DFT results

RPA@r2SCAN gives BaCaO2 (P4/mmm) (remark: doubtful: the cell and its end members may not have kept one structure) an energy of mixing ΔE_mix (reference states: BaO and CaO, both in space group Fm-3m) of 198.9 meV per atom. RPA@r2SCAN gives BaCa3O4 (Pm-3m, No. 221) (remark: doubtful: the cell and its end members may not have kept one structure) an energy of mixing ΔE_mix (reference states: BaO and CaO, both in space group Fm-3m) of 177.8 meV per atom.